Simulation summary

| formula | symmetry | system | method | remark | result |
|---|---|---|---|---|---|
| GdB2 | - | (11-20)-oriented film, about 8 Å thick, with Sc for the outermost Gd | HISS | - | mean density of states in a window of roughly ±0.2 eV centred on EF 0.228 states/eV per atom; near-EF spin polarization -34.49 %; largest local magnetic moment (spin contribution) 7.123 μ_B |
| RhRb3ClF5 | #8 | - | DFT (LDA) | doubtful: it includes the strain energy of another functional's geometry | ΔHf -2.31 eV per atom |
| In4GaP4As | Imm2 | - | r2SCAN+D3(BJ) | - | V/N 24.8 Å^3/atom |
| Ga3In2As4Sb | #119 | - | DFT (LDA) | doubtful: it includes the strain energy of another functional's geometry | ΔHf -0.21 eV per atom |